Simulation summary

Within DFT (r2SCAN), the (110) surface of NbCrN (space group P4/nmm) (8.5 Å film) is found to have an electron work function of 3.71 eV.
Within WC, a (101) slab of AlPd$_{4}$Sc$_{5}$ (space group P4/mmm, #123) (9.7 Å thick) is found to have an electron work function of 3.27 eV.
Within rev-vdW-DF2, the (100) surface of W2NiP3 (space group C2/m) (12.1 Å film) is found to have an electron work function of 4.83 eV.
A (010) slab of Cu$_{2}$GeSSe$_{2}$ (space group Imm2, #44) (11.5 Å thick) was studied in DFT (PBEsol), where its electron work function equals 4.89 eV.
A (110) slab of cubic BiAuCa (19.4 Å thick) was studied in vdW-DF-cx, where its electron work function equals 3.61 eV.
A (10-10) slab of ZnTi$_{6}$As$_{2}$ (space group P-62m, #189) (5.9 Å thick) was studied in HSE12s, where its electron work function equals 3.82 eV.
The (110) surface of Pd2InAl (space group P4/mmm) (8.6 Å film) was studied in r2SCAN+SOC, where its electron work function equals 4.65 eV.
A (100) slab of Al$_{2}$Au$_{2}$Sr (space group I4/mmm, #139) (8.6 Å thick) was studied in DFT (r2SCAN), where its electron work function equals 3.73 eV.